Simulation summary

RhBO3 in No. 167, temperature: 300, grain: 20 by r2SCAN meta-GGA => lattice thermal conductivity in its best direction at 300 K by the Boltzmann equation in r2SCAN 65.60 W/(m K), mean lattice thermal conductivity with one isotope of each element at 300 K by the Boltzmann equation in r2SCAN 63.45 W/(m K), share of the heat-carrying phonons' scattering that is by four-phonon collisions at 300 K by the Boltzmann equation in r2SCAN 3 %, free path beyond which half of the heat is carried at 300 K by the Boltzmann equation in r2SCAN 153.4 nm